DFT results

Crystal & Symmetry & Functional & net magnetization [μB per atom] \\
\hline
Ga3TiO6 & R3 & WC & 0.09 \\